First-principles data

We ran HSEsol on a (110) slab of ZnRh5Fe4 (P4/mmm) (8.4 Å thick) and found that its calculated band gap is 0.00 eV.